First-principles data

| formula | space group | case | method | remark | result |
|---|---|---|---|---|---|
| AgZr₃ | Pm3̄m | - | DFT-PBE | - | DOS within ~0.2 eV of EF 1.371 states/eV per atom; average vF 2.691 10⁵ m/s |
| AgCo₂Rh | P3m1 | - | DFT-PBE | - | DOS within ~0.2 eV of EF 0.798 states/eV per atom; average vF 3.732 10⁵ m/s; spin polarization near the Fermi level -35.03 %; max. atomic spin moment ms 1.821 Bohr magnetons; intraband plasma frequency ωp (isotropic average) 5.708 eV; bare in-plane plasma frequency ωp,ab 6.321 eV |
| Fe₃PdCo₃ | R3 | - | revPBE | - | DOS within ~0.2 eV of EF 0.860 states/eV per atom; spin polarization near the Fermi level -67.00 %; max. atomic spin moment ms 2.796 Bohr magnetons |
| TiHfN₂ | P4/mmm | +0.5% biaxial strain in the (100) plane | DFT-PBEsol | - | DOS within ~0.2 eV of EF 0.397 states/eV per atom; average vF 7.598 10⁵ m/s; total energy per atom referenced to zero strain 0.958 meV atom⁻¹; half-trace of the in-plane stress tensor (compression negative) 2.954 GPa |
| Ga2NP | P-6m2 | - | DFT (LDA) | doubtful | DOS within ~0.2 eV of EF 0.065 states/eV per atom |
| IrCoAl2 | P4/mmm | +2% uniaxial strain along [110] | rSCAN | - | DOS within ~0.2 eV of EF 0.193 states/eV per atom; average vF 6.902 10⁵ m/s; spin polarization near the Fermi level 35.72 %; max. atomic spin moment ms 0.584 Bohr magnetons |
| CrNb2CN2 | Immm | +3.6% biaxial strain in the (001) plane, other dimensions held | DFT-PBEsol | - | DOS within ~0.2 eV of EF 0.563 states/eV per atom; spin polarization near the Fermi level 22.53 %; max. atomic spin moment ms 2.089 Bohr magnetons; total energy per atom referenced to zero strain 54.03 meV atom⁻¹; half-trace of the in-plane stress tensor (compression negative) 21.98 GPa |
| Ga₂NSb | P4̄m2 | - | DFT-PBE | doubtful | DOS within ~0.2 eV of EF 0.353 states/eV per atom |
| CdPt₂YP | P4/nmm | on the lattice of YPt2InP | DFT (LDA) | - | DOS within ~0.2 eV of EF 0.468 states/eV per atom |
| AlPbLiAs₂ | Pmmm | - | PBE+D3(BJ) | - | DOS within ~0.2 eV of EF 0.465 states/eV per atom |
| Pd₂GeSi | Pmn2₁ | -0.75% uniaxial strain along [001] | DFT-PBE | - | DOS within ~0.2 eV of EF 0.263 states/eV per atom; total energy per atom referenced to zero strain 0.343 meV atom⁻¹; σ_uniaxial (tensile > 0) -0.802 GPa |
| NiAl₃ (nickel trialuminide) | R3̄m | +1.5% uniaxial strain along [0001] | DFT-PBEsol | - | DOS within ~0.2 eV of EF 0.340 states/eV per atom; average vF 6.616 10⁵ m/s |
| AlInSb₂ | Cm | on the lattice of InGaSb2 | DFT-r2SCAN | - | DOS within ~0.2 eV of EF 0.409 states/eV per atom |
| Li2AgAl | Fm-3m | - | DFT-PBEsol | - | DOS within ~0.2 eV of EF 0.299 states/eV per atom; average vF 10.51 10⁵ m/s |
| W₂NbTa | Pmmm | - | rSCAN | - | DOS within ~0.2 eV of EF 0.741 states/eV per atom; average vF 6.257 10⁵ m/s |
| Ni₄GeSi₃ | Pm | - | DFT-PBE | - | DOS within ~0.2 eV of EF 0.255 states/eV per atom |
| Sn2Si2CGe3 | R3m | - | DFT-PBEsol | - | DOS within ~0.2 eV of EF 0.090 states/eV per atom |
| PtIrSi₂ | P2₁/m | -1% biaxial strain in the (010) plane | revPBE | - | DOS within ~0.2 eV of EF 0.140 states/eV per atom |
| ReVS₄ | P6̄m2 | - | PBE+D3(BJ) | - | DOS within ~0.2 eV of EF 0.896 states/eV per atom |
| NbTiC₂ | P4/mmm | - | PBE+rVV10L | - | DOS within ~0.2 eV of EF 0.328 states/eV per atom; average vF 6.141 10⁵ m/s |
| Sn₃Ge₆Si | R3m | +0.5% biaxial strain in the (0001) plane | DFT (LDA) | - | DOS within ~0.2 eV of EF 0.041 states/eV per atom; total energy per atom referenced to zero strain 0.559 meV atom⁻¹; half-trace of the in-plane stress tensor (compression negative) 0.686 GPa |
| BiMg₂ | I4/mmm | - | DFT-r2SCAN | - | DOS within ~0.2 eV of EF 0.431 states/eV per atom; average vF 10.25 10⁵ m/s; ΔE relative to P6/mmm -117.4 meV atom⁻¹ |
| MoWTaP₃ | P3m1 | - | revPBE | - | DOS within ~0.2 eV of EF 0.449 states/eV per atom |
| NiPt₂Co | Cmmm | +2% biaxial strain in the (010) plane | DFT (LDA) | - | DOS within ~0.2 eV of EF 1.427 states/eV per atom; average vF 2.733 10⁵ m/s; spin polarization near the Fermi level -51.70 %; max. atomic spin moment ms 1.804 Bohr magnetons |